Simulation summary

1. Ta₄InC₂As (space group P6̄m2), Sb substitutional on As (Sb_As), 1 in 4: HSE12s density of states within about 0.4 eV of the Fermi level 0.335 states/eV per atom
2. Nb₆Mo₅Ge (space group C2/m), W substitutional on Mo (W_Mo) (site 3 of 3), 1 in 10: HSE06 density of states within about 0.4 eV of the Fermi level 0.475 states/eV per atom
3. Sr₄Ca₆PdIr₃ (space group P1): PBEsol density of states within about 0.4 eV of the Fermi level 0.472 states/eV per atom, energy of mixing from Sr2Ca3Ir2 and Sr2Ca3Pd2 in the C2/m structure -8.720 meV/atom
4. PtAg₄Cu₃ (space group Pmmm): r²SCAN+SOC density of states within about 0.4 eV of the Fermi level 0.273 states/eV per atom
5. Mo₁₂Ir₂PtAl (space group Pmm2), neutral Ir-on-Mo antisite (Ir_Mo) (next to 4 Ir and 10 Mo), 32-atom cell: PBEsol density of states within about 0.4 eV of the Fermi level 0.796 states/eV per atom
6. AlTa₂W₅ (space group Pm): MS1 density of states within about 0.4 eV of the Fermi level 0.634 states/eV per atom
7. YIrAsO (space group P4/nmm): vdW-DF3-opt1 density of states within about 0.4 eV of the Fermi level 0.321 states/eV per atom
8. BiRu₂AlO₆ (space group R3): r²SCAN-L density of states within about 0.4 eV of the Fermi level 0.446 states/eV per atom, spin polarisation near the Fermi level -70.56 %, largest spin moment on one atom 0.893 μB
9. Mg4NiCu2 (space group R-3m): LDA density of states within about 0.4 eV of the Fermi level 0.373 states/eV per atom
10. Zr₃SnN (space group Cmcm), O substitutional on N (O_N), 1 in 6: PBEsol density of states within about 0.4 eV of the Fermi level 0.517 states/eV per atom
11. Ca3Ir2Ge4 (space group C2/m): HSE12 density of states within about 0.4 eV of the Fermi level 0.310 states/eV per atom
12. Ta₆MoC₇ (space group C2/m), neutral vacancy on the C sublattice (V_C) (site 3 of 4), 42-atom cell: SG4 density of states within about 0.4 eV of the Fermi level 0.341 states/eV per atom